First-principles data

hybrid DFT (HSE06) gives Oᵢ–Hf_{Y} in cubic yttrium oxide (charge 0, spin 1/2, on the Y site with 6 O at a mean 2.28 Å, about C1 symmetry, nucleus: Hf with 7 O at 2.11 to 2.23 Å, part of the defect, 2.11 Å from the atom with the most spin) (remark: this charge is never the stable one; the isotropic part lacks core polarization) a principal ¹⁷⁷Hf hyperfine value (smallest in size) of -24.7 MHz, a principal ¹⁷⁷Hf hyperfine value (middle in size) of -25.3 MHz and a principal ¹⁷⁷Hf hyperfine value (largest in size) of -27.5 MHz.
hybrid DFT (HSE06) gives Al on Hf's site next to F on O's site in HfO2 in Pca21 (charge +1, spin 1/2, on the O site with 3 Hf at a mean 2.10 Å, about C1 symmetry, nucleus: Hf with 7 O at 2.08 to 2.24 Å, 3.6 Å from the atom with the most spin) (remark: a lower, rearranged state exists; the electron may be partly the host's own; the isotropic part lacks core polarization) a principal ¹⁷⁷Hf hyperfine value (smallest in size) of -8.66 MHz, a principal ¹⁷⁷Hf hyperfine value (middle in size) of -9.30 MHz and a principal ¹⁷⁷Hf hyperfine value (largest in size) of -9.72 MHz.
hybrid DFT (HSE06) gives C_{O}–C_{O} in ordered Hf₀.₅Zr₀.₅O₂ in Pc (polar orthorhombic phase, Hf and Zr in alternate (001) planes, charge +1, spin 1/2, on the O site with 2 Hf and 2 Zr at a mean 2.19 Å and the O site with 2 Hf and 2 Zr at a mean 2.19 Å, about C1 symmetry, nucleus: Hf with 6 O at 2.03 to 2.26 Å and 1 C at 2.43 Å, 2.43 Å from the atom with the most spin) (remark: hardly checked against measurements for such a metal; this charge is never the stable one; the isotropic part lacks core polarization) a principal ¹⁷⁷Hf hyperfine value (smallest in size) of -11.6 MHz, a principal ¹⁷⁷Hf hyperfine value (middle in size) of -12.3 MHz and a principal ¹⁷⁷Hf hyperfine value (largest in size) of -13.6 MHz.
hybrid DFT (HSE06) predicts that Si_{Hf}–B_{Si} in hafnium silicate (HfSiO₄) in I4₁/amd (charge -2, spin 1/2, about Cs symmetry, nucleus: Hf with 8 O at 2.10 to 2.32 Å, 3.34 Å from the atom with the most spin, mean of 2 alike) (remark: the isotropic part lacks core polarization) has a principal ¹⁷⁷Hf hyperfine value (smallest in size) of -2.06 MHz, a principal ¹⁷⁷Hf hyperfine value (middle in size) of -2.11 MHz and a principal ¹⁷⁷Hf hyperfine value (largest in size) of -2.32 MHz.